- gallium(III) nitride, point defect Mn_Ga, 1 in 18: PBE a-axis lattice constant 3.219 angstrom, c-axis lattice parameter 5.254 angstrom, doped-site bond distance d_avg, averaged over the 4 nearest neighbours 1.986 angstrom, relative change in volume per atom 0.119 %
- MoP2Ti (010) (Imm2), 4.9 Å film: r2SCAN surface energy 2.59 J m⁻²
- KNaBi2Hf4O12 (Pmm2): PBEsol calculated energy band gap 3.40 eV
- titanium mononitride (110), 4.5 Å film: PBE DOS at the Fermi level 0.535 states/eV per atom